{"compound": "chlorine incorporated in place of oxygen in a low-density amorphous InGaZnO4 network (mass density 5.24 g/cm³)", "system": "O site, d(O–Zn) = 1.99, 2.00 Å and d(O–In) = 2.05, 2.16 Å in the pristine structure", "method": "HSE06 (relaxed in HSE06)", "remark": "a learned potential made the glass; not checked against measurements; one site in one model; includes a lasting rearrangement of the glass", "reaction energy E_r for occupying the vacant O site from ½Cl2 (charge state going from 0 to +1, electron chemical potential at the CBM, negative if downhill) [eV]": -1.83, "reaction energy E_r for occupying the vacant O site from ½Cl2 (charge state going from +2 to +1, electron chemical potential at the CBM, negative if downhill) [eV]": -2.38}
{"compound": "metathesis reaction MoF6 + AlH3 → MoHF5 + AlH2F in the gas phase", "method": "ωB97X-D3(BJ)", "ΔS_r(T = 298 K, P = 1 bar) [J/(mol K)]": 36.1, "ZPE correction to ΔH_rxn [kJ mol⁻¹]": 8.5}
{"compound": "BH overlayer on W(110)", "system": "supercell area of 1.14 nm²", "method": "rev-vdW-DF2", "remark": "lies above a mixture of thinner and denser layers in rev-vdW-DF2", "electron work function at a surface coverage of 2.6 nm⁻² [eV]": 5.04, "average QTAIM (Bader) charge per adsorbate at 2.6 nm⁻² [e]": -0.63, "electron work function at a surface coverage of 10.5 nm⁻² [eV]": 5.24, "average QTAIM (Bader) charge per adsorbate at 10.5 nm⁻² [e]": -0.43}
{"compound": "α-cristobalite SiO2(101) slab terminated by 4.9 single Si–OH groups per nm² of surface", "system": "etch step (*O)3Si(NH2) + HCl(g) → (*O)3SiCl + NH3(g) (HCl replacing NH2), cell area 1.63 nm²", "method": "HSE06-D3(BJ)//r2SCAN+rVV10", "remark": "not checked against measurements; a lower adsorbed state, with the proton already passed, may exist", "adsorption energy E_ads before reaction (negative = exothermic) [eV]": -0.50}